Calculated properties

DFT-PBEsol predicts that a (010) slab of HfTiC (hafnium titanium carbide) in Cmmm (film thickness 3.8 Å) has a computed energy gap of 0.00 eV. DFT (r2SCAN) gives a sheet of In2TeS an IP of 5.49 eV. PET-OMAD-S (machine-learned potential) predicts that a (010) slab of TaW2Mo intermetallic in Cmm2 (film thickness 4.5 Å) has a surface energy per unit area of 3.02 J m-2. In the lab, ZnTe (F-43m) shows an ionisation energy of 5.79 eV. PBE+D4 predicts that a (10-10) slab of hexagonal zinc telluride in P6_3mc (film thickness 14.8 Å) has an IP of 5.06 eV.